The (100) surface of NbRu5 (space group Cmmm) (7.6 Å film) was studied in optB88-vdW (remark: doubtful: it includes the strain energy of another functional's geometry), where its surface energy γ equals 3.09 J/m^2. Within HSE06@PBE, the (010) surface of Al2GaP2As (space group Imm2) (3.9 Å film) is found to have a calculated energy gap of 2.78 eV. Within HSE06 hybrid DFT, a (100) film of Ca2CuFeO3S (about 8 Å thick, with Co for the outermost Fe) is found to have a net magnetization of 0.52 Bohr magnetons per atom. Within DFT (PBEsol), a neutral As monovacancy (VAs) (site 6 of 6) in Al3 As6 Ga5 Sb2 (space group Pm, monoclinic) (32-atom cell) (remark: doubtful) is found to have a total spin moment m<sub>s</sub> of the cell of 0.228 μ_B and a largest single-site spin moment (m<sub>max</sub>) of 0.022 μ_B. A neutral Ta vacancy (14-fold site) in a sheet of Ta2Se (54-atom cell) was studied in r2SCAN meta-GGA (remark: doubtful), where its work function φ equals 3.79 eV. Pb substituting for Al in RhCuAl2 (space group Fm-3m) (1 in 16) was studied in r2SCAN+SOC, where its energy of substitution equals 3.05 eV. niobium molybdenum carbide (NbMoC<sub>2</sub>) (space group P-62m, hexagonal) was studied in SevenNet-l3i5 (machine-learned potential), where its polycrystalline transverse sound velocity equals 4.442 km/s and its Debye temperature from elastic constants equals 660.5 K. Within LAK, a neutral Ir-on-Rh antisite (IrRh) in lanthanum iridium rhodium silicide (La<sub>2</sub>Ir<sub>3</sub>RhSi<sub>4</sub>) (space group P-4m2, tetragonal) (40-atom cell, from the pure elements) (remark: doubtful: it includes the strain energy of another functional's geometry) is found to have a defect formation enthalpy ΔH<sub>f</sub> of -0.09 eV. tungsten chloride (WCl<sub>4</sub>) (space group C2/m, monoclinic) was studied in r2SCAN+D3(BJ), where its average distance between W and its 7 nearest neighbours equals 2.421 angstrom. Within r2SCAN meta-GGA, a neutral Ge monovacancy (VGe) (site 1 of 4) in Ge4 S2 Sn1 Te3 (space group Cm, monoclinic) (30-atom cell, from the pure elements) is found to have a defect formation enthalpy ΔH<sub>f</sub> of -0.16 eV. Within WC, a neutral As monovacancy (VAs) (site 2 of 4) in Al1 As2 Ga2 Sb1 (space group Pm, monoclinic) (24-atom cell) (remark: doubtful) is found to have a total spin moment m<sub>s</sub> of the cell of 0.481 μ_B and a largest single-site spin moment (m<sub>max</sub>) of 0.097 μ_B. MgHfCuZn (space group F-43m) was studied in HSE06 hybrid DFT, where its electronic DOS in a window of about ±0.4 eV centered on the Fermi energy equals 0.297 states/eV per atom. Within r2SCAN+rVV10, a (100)-oriented surface of calcium nitride (Ca<sub>3</sub>N<sub>2</sub>) (space group C2/m, monoclinic) (19.4 Å film) is found to have a CBM depth below vacuum of 1.94 eV. Within DFT (PBEsol), a neutral Cr monovacancy (VCr) in tantalum chromium boride (Ta<sub>2</sub>CrB<sub>6</sub>) (space group P6/mmm, hexagonal) (36-atom cell) is found to have an average outward displacement of the defect's nearest neighbors of -0.042 angstrom and a maximum atomic displacement in the host lattice of 0.051 angstrom. A (001)-oriented surface of intermetallic Ca<sub>4</sub>PtAu (space group C2/c, monoclinic) (10.9 Å film) was studied in vdW-DF3-opt2, where its electronic DOS in a window of about ±0.2 eV centered on the Fermi energy equals 0.649 states/eV per atom. Within r2SCAN meta-GGA, a (100)-oriented surface of thorium ruthenium silicide (ThRuSi<sub>3</sub>) (space group I4mm, tetragonal) (8.4 Å film) is found to have a work function φ of 4.01 eV.